First-principles data

When an O atom (bonded to 1 Ga and 3 Zn; 3.88 Å from the defect) at an O vacancy (charge +2; the missing O was bonded to 1 In, 1 Ga and 1 Zn; nearest metals Zn at 1.9 Å, In at 2.2 Å, Ga at 2.5 Å, Ga at 3.2 Å and Ga at 3.3 Å) in amorphous InGaZnO4 of low density (4.75 g/cm³) is calculated with r2SCAN (remark: not checked against measurements; a learned potential made the glass; without the cell's charged background, about 0.2 eV higher per unit of positive charge; with the core hole its sign may differ), the initial-state O 1s binding-energy shift (relative to its element's mean in the defect-free film) is -0.23 eV and the initial-state O 1s binding-energy shift (relative to the same atom without the defect) is 0.28 eV.